Simulation summary

Q: What does HISS give for the oxygen vacancy near the interface between Al2O3 and In-terminated InAs(001) (1.8 Å into the amorphous Al2O3 from interface 2, the lower cation-terminated (001) face of InAs against Al2O3, at a site bonded to 3 Al, Fermi level at the VBM of InAs, against O2 molecules) (remark: one site in one model; the defect moves or rebonds away from this site; not converged with the cell's size; a lower structure may be missing; not checked against measurements)?
A: The formation energy (charge +2) is 0.72 eV.

Q: What does DD-r²SCAN give for a C–W defect pair (C_O–W_Hf) in m-hafnium dioxide (lowest formation energy configuration for each q) (remark: its two charges lie on unlike sites or axes; not checked against measurements)?
A: The transition level above valence band (0/-1) is 4.64 eV, the pressure coefficient of the transition level's height above the valence band (0/-1) is 31 meV/GPa and the pressure coefficient of the transition level's depth below the conduction band (0/-1) is -23 meV/GPa.

Task: estimate the PW6B95-D3(BJ)//ωB97X-D3(BJ) result for the reactant complex of the gas-phase protolysis PtF6 + CH3C(O)OH → Pt(CH3C(O)O)F5 + HF (triplet) (remark: not checked against measurements; strong spin-orbit coupling is left out).
Answer: enthalpy at 298 K relative to the separated reactants -115.4 kJ/mol

Task: estimate the r²SCAN on HSE06 geometries result for a substitutional La impurity at the Zr site in zircon (ZrSiO4) (net charge +1, spin quantum number 1, approx. C1 local symmetry) (remark: the defect's images may have set the spin's place).
Answer: net spin on all the La atoms 0.01 electrons, net spin on all the O atoms 2.06 electrons, net spin on all the Si atoms -0.03 electrons and net spin on all the Zr atoms -0.05 electrons

Task: estimate the HSE06 on r²SCAN+rVV10 geometries result for wurtzite Al0.67Sc0.33N with Zn on 4.17% of the cation sites and Hf on 4.17% of the cation sites (stress-free, one quasi-random Al28Sc16Hf2Zn2N48 cell, lowest unconstrained path found for polarization reversal in 48 formula units).
Answer: calculated band gap (at the transition state) 2.63 eV

Q: What does rev-vdW-DF2 give for the dissociation of adsorbed CH3CH2OH into CH3CH2O* and H* on Ru(0001) bearing 1.3 hexafluoroacetylacetonate per nm² (1.59 nm² cell, hfac: hexafluoroacetylacetonate) (remark: this method missed its lab check on clean surfaces' barriers; the barrier may be too high, as the path starts above the reactants' lowest state)?
A: The activation barrier from the adsorbed reactant is 1.20 eV and the reverse activation barrier from the separately adsorbed products is 1.66 eV.

Q: What does BEEF-vdW on rev-vdW-DF2 geometries give for an ordered monolayer of the amine C10H6F17N (R-NH2 → RNH2*, R = 1H,1H,2H,2H-perfluorodecyl) on bare (100) surface of MgO (molecular coverage 2.84 nm⁻², 1 per periodic cell) (remark: not checked against measurements)?
A: The reaction energy per molecule (from the uncoated surface and the gas, negative if favourable) is -1.38 eV.

Task: estimate the r²SCAN+rVV10 result for the reaction SiCl3* + H* → SiCl2* + HCl(g) (elimination from an adsorbed fragment; the group's Cl leaves with the other site's H) at neighbouring atoms of two dimers in one row (Si-SiCl3 and Si-H) on otherwise H-terminated Si(001)-(2×1) (2.36 nm² supercell) (remark: not checked against measurements; a lower path may exist; the path ends above the lowest product, and the step's own rise may be far lower; the path's product lies well above the lowest).
Answer: overall barrier (largest rise from any state to a later one, desorption included) 3.47 eV

Task: estimate the HSE06 hybrid DFT result for a Mo interstitial in rhombohedral lanthanum aluminum oxide (No. 167) (remark: a lower state may be missing; a charge may not be stable; a further charge may be stable; this method missed its lab check).
Answer: lowest stable charge -2 e

Task: estimate the r²SCAN with semicore states result for an O atom (bonded to 3 In and 1 Ga at 2.08 to 2.24 Å) in amorphous In-Ga-Zn oxide (In:Ga:Zn = 3:2:1) (defect-free, quenched sample 8) (remark: such values missed their lab check; a learned potential made the glass; the sign means little, as η is near 1).
Answer: quadrupole coupling C_Q of ¹⁷O -2.40 MHz

Q: What does rev-vdW-DF2 give for MoO2I adsorbed on Mo(110) precovered with 8.9 C per nm² (1.12 nm² cell) (remark: the surface itself rearranges; the layer rearranges into a higher form than its reference, and a lower one may exist; the layer has a lower arrangement that the search missed; may include a further rebuilding of the surface)?
A: The net Bader charge on the adsorbate is -1.55 e and the work function change on adsorption is -0.35 eV.

Task: estimate the HISS result for a Be–vacancy defect pair (Be_Ga–V_As) in zinc-blende gallium(III) arsenide (No. 216) (net spin moment of 1 μB for the +1 charge state and 0 μB for the 0, metastable (not ground-state) structure at +1 and 0) (remark: one charge is never the lowest (negative U); one vibration describes it poorly; from an extrapolated curve; such barriers missed their lab check, and real ones can be far lower).
Answer: Marcus capture barrier (hole capture at charge 0) 0.05 eV

Task: estimate the HSE06 on r²SCAN+rVV10 geometries result for HfS2 (P-3m1) with Cl on 5.56% of the S sites (1.7×10²¹ cm⁻³) (bulk layered crystal, periodic array of neutral dopants, at the undoped r2SCAN+rVV10 lattice, no spin-orbit coupling) (remark: not checked against measurements).
Answer: Fermi level above the conduction band edge (undoped host with as many electrons in rigid bands) 0.187 eV and density of states at the Fermi level (undoped host with as many electrons in rigid bands) 1.5e+22 per eV per cm³

Q: What does r2SCAN meta-GGA give for Ag on Ge's site in α-quartz GeO2 (P3121)?
A: The distance from the Ag atom to its nearest neighbour, O (charge -1) is 1.99 Å, the displacement of the Ag atom from the lattice site (charge -1) is 0.05 Å, the distance from the Ag atom to its nearest neighbour, O (charge -2) is 2.08 Å, the displacement of the Ag atom from the lattice site (charge -2) is 0.31 Å, the distance from the Ag atom to its nearest neighbour, O (charge -3) is 2.31 Å and the displacement of the Ag atom from the lattice site (charge -3) is 0.32 Å.

Q: What does rev-vdW-DF2 give for the dissociation of adsorbed Ta(CH3)2(NH)Cl to adsorbed Ta(CH3)2Cl and NH on N-terminated ε-TaN(10-11) (remark: this method missed its lab check)?
A: The activation barrier from the adsorbed reactant is 0.75 eV.

Task: estimate the r²SCAN on HSE06 geometries result for a Zr–vacancy defect pair (Zr_Y–V_O) in C-type yttrium(III) oxide (charge 0, spin 1/2, on the Y site with 6 O at a mean 2.28 Å, about C1 symmetry, nucleus: O with 1 Zr at 2.14 Å and 3 Y at 2.24 to 2.30 Å, 2.14 Å from the atom with the most spin) (remark: in a test radical the isotropic part was over 25% off the all-electron value).
Answer: isotropic ¹⁷O hyperfine coupling a -5.48 MHz and axial ¹⁷O hyperfine coupling b (A∥ = a + 2b) -3.57 MHz

Task: estimate the HSE06 hybrid DFT result for an In dangling bond (backed by two P and one O) with Si in place of the In near the interface of Al2O3 on In-terminated InP(001) (0.3 Å from interface 2 on the InP side, bottom cation-terminated InP(001) surface in contact with Al2O3) (remark: one site in one model; the defect moves or rebonds away from this site).
Answer: net spin moment (charge state +2) 0.00 μB, length of the Si atom's shortest bond, to O (charge state +2) 1.634 Å and intrinsic atomic orbital (IAO) charge of the Si atom (charge state +2) 1.17 e

Q: What does rev-vdW-DF2//r²SCAN+rVV10 give for the reaction O-Ni(C5H5)* + HCOOH → O-Ni(O2CH)* + CpH (co-reactant's ligand exchange; following O-H* + NiCp2 → O-Ni(C5H5)* + CpH; the grafted Ni is bonded to one O of the surface) on hydroxylated α-cristobalite SiO2(101) with 4.9 single silanols per nm² (1.63 nm² supercell) (remark: r2SCAN+rVV10 missed its lab check on barriers; a barrierless path may exist; a higher saddle may lie on the way; a spin crossing wasn't calculated)?
A: The activation barrier (from the adsorbed state) is 0.61 eV, the transition-state energy (relative to the separated reactants) is -0.10 eV and the reverse barrier (from the adsorbed products) is 0.74 eV.

Task: estimate the DD-PBE0 on HSE06 geometries result for a Mg–Y defect pair (Mg_Hf–Y_Hf) in hafnium zirconate (No. 7) (polar orthorhombic phase, Hf and Zr in alternate (001) planes, charge 0, spin 1/2, about C1 symmetry, nucleus: Hf with 8 O at 2.04 to 2.63 Å, 2.63 Å from the atom with the most spin) (remark: a lower, rearranged state exists; the isotropic part lacks core polarization).
Answer: isotropic ¹⁷⁷Hf hyperfine coupling a -9.82 MHz and axial ¹⁷⁷Hf hyperfine coupling b (A∥ = a + 2b) -0.43 MHz

Q: What does ωB97M-V//r²SCAN+rVV10 give for the reaction O-H* + TiCl4 → O-TiCl3* + HCl (first ligand exchange) on OH/H2O-terminated GaN(0001) in a 3:1 ratio over all outermost Ga atoms (1.05 nm² supercell) (remark: not checked against measurements; the polar slab has an unscreened field)?
A: The reaction energy (from the separated reactants to the separated products, at the best site found) is -1.33 eV.

Q: What does r2SCAN meta-GGA give for an O atom (bonded to 2 In and 2 Zn; 3.64 Å from the defect) at interstitial H (charge +1; as a hydroxyl; nearest metals Zn at 2.4 Å, Zn at 2.6 Å, Zn at 2.8 Å, Ga at 2.9 Å and In at 3.0 Å) in In-Ga-Zn oxide (amorphous, 1:1:2 metal atomic ratio) (remark: such values missed their lab check; a learned potential made the glass; includes a lasting rearrangement of the glass)?
A: The quadrupole coupling C_Q of ¹⁷O is 2.56 MHz and the field-gradient asymmetry η is 0.40.

Task: estimate the r2SCAN meta-GGA result for a Ga atom (bonded to 5 O; 3.23 Å from the defect) at an O vacancy holding one H (charge -1; as H on metal; the missing O was bonded to 1 In and 2 Ga; nearest metals Ga at 1.7 Å, Ga at 1.9 Å, In at 2.2 Å, In at 3.2 Å and Ga at 3.5 Å) in amorphous In-Ga oxide (In:Ga = 1:2) (remark: not checked against measurements; a learned potential made the glass; the structure isn't a minimum in HSE06; metals trap two of the electrons, and in HSE06 such forms are almost never as stable as charge +1; without the cell's charged background, about 0.2 eV higher per unit of positive charge; with the core hole its sign may differ).
Answer: initial-state Ga 1s binding-energy shift (relative to its element's mean in the defect-free film) 0.17 eV and initial-state Ga 1s binding-energy shift (relative to the same atom without the defect) -0.02 eV

Q: What does r²SCAN+rVV10 give for the reaction N-H* + Si(OMe)4 → N-Si(OMe)3* + MeOH (first ligand exchange) on β-Si3N4(0001) (NH2: 6.0/nm², NH: 6.0/nm²) (cell area 1.50 nm²)?
A: The length of the new Si-N bond in the product is 1.69 Å.

Q: What does a mean-field microkinetic model on rev-vdW-DF2 (worse than guessing on published processes) give for thermal ALD of Cu on Cu(111) from [Cu(N,N'-diisopropylacetamidinate)]2, then Zn(C2H5)2 (doses: 10 Pa for 2 s then 100 Pa for 10 s, with 5 s purges, iPr-amd: N,N'-diisopropylacetamidinate) (remark: this model missed its lab check; the precursor already loosens a ligand as it lands; the model has no sink for the precursor's carbon, so any that stays limits growth; unlimited, CVD-like growth from an endless supply of gas; the outcome rests on a by-product's vapour pressure, which is very unsure)?
A: The net Cu growth per cycle (100 °C) is 45 atoms/nm².

Task: estimate the HSE06 hybrid DFT result for H_i near HfO2/Ga-terminated GaAs(001) (0.7 Å into the amorphous HfO2 from interface 2, the lower cation-terminated (001) face of GaAs against HfO2, bonded to 1 O at charge +1, bonded to 1 O at charge -1) (remark: one site in one model; one charge is only metastable; the H stays a proton, with its electrons on the stack's own atoms; this method missed its lab check).
Answer: vertical level above valence band of GaAs (charge 0 to +1) 1.28 eV, relaxation energy after the vertical transition (charge 0 to +1) 0.58 eV and mass-weighted displacement ΔQ between the charge states (+1/0) 5.4 amu^½ Å

Q: What does r2SCAN meta-GGA give for B-site Fe at the 30° As-core Shockley partial in boron monoarsenide (No. 216) (Burgers vector 1/6⟨112⟩, line along ⟨110⟩, glide plane (111), core structure: glide set, with its core atoms paired along the line, one defect per 13.5 Å of line) (remark: this method missed its lab check in Si; the core shifts or is rebuilt, so it depends on the defects' spacing; the clean dislocation would itself be charged; includes the potential of a charged line, which depends on the cell)?
A: The binding energy to the dislocation (positive if they attract, Fermi level at mid-gap, charge -2 at the core and -1 in the bulk) is 1.68 eV.

Q: What does RPBE//r²SCAN+rVV10 give for the reaction HCl(g) → HCl(surface, split or whole) on 4H-SiC(000-1), with one H on each top C atom, after adsorbing 2.0 HCl per nm² (0.98 nm² cell) (remark: r2SCAN+rVV10 missed its lab check on metals; a rebuilt layer, which a real surface needn't reach; on the hexagonally stacked one of this polytype's two terraces)?
A: The mean reaction energy (from zero up to this coverage) is -0.06 eV and the mean reaction energy (from 1.0 per nm² up to this coverage) is 0.01 eV.

Q: What does DFT (PBEsol) give for (Ba, Ta) co-doped monoclinic HfO2 (P21/c) with 6.25% Ba and 12.5% Ta on the cation sites (fully relaxed Hf26Ta4Ba2O64 supercell, one special quasi-random structure) (remark: not checked against measurements)?
A: The shortest edge of the pseudocubic cell is 5.154 Å, the middle edge of the pseudocubic cell is 5.192 Å and the longest edge of the pseudocubic cell is 5.301 Å.

Task: estimate the binary-encounter-Bethe (BEB) theory on Hartree-Fock orbitals with an ωB97M-V threshold result for gaseous TiCp2Me (name: bis(cyclopentadienyl)(methyl)titanium) (remark: not checked against measurements).
Answer: total electron-impact ionization cross section at 8 eV 0.130 Å², total electron-impact ionization cross section at 10 eV 0.940 Å², total electron-impact ionization cross section at 12 eV 2.70 Å² and total electron-impact ionization cross section at 15 eV 5.37 Å²

Task: estimate the HISS result for Cl_O in amorphous In-Ga-Zn-O (In:Ga:Zn = 2:2:1) (where the host O had bonds of 1.93, 2.09, 2.15 and 2.15 Å to Ga, In, Zn and In, respectively) (remark: a learned potential made the glass; not checked against measurements; one site in one model; one of its charges may have a lower form; includes a lasting rearrangement of the glass).
Answer: transition level below conduction band (+1/-1) -0.27 eV

Q: What does r²SCAN with semicore states give for an In atom (bonded to 6 O at 2.11 to 2.25 Å) (the lower in coupling of 2 such) in In-Ga-Zn oxide (amorphous, 10:1:1 metal atomic ratio) (pristine, quenched model 5) (remark: such values missed their lab check, which had only other elements; a learned potential made the glass)?
A: The quadrupole coupling C_Q of ¹¹⁵In is 131 MHz.

Q: What does HSE06 hybrid DFT give for a substitutional Nb impurity at the Si site in zinc-blende GeSi (remark: unreliable, as a larger cell changes the relaxation energy greatly)?
A: The relaxation energy (electron capture at charge 0) is 0.09 eV and the mean phonon energy (electron capture at charge 0) is 34 meV.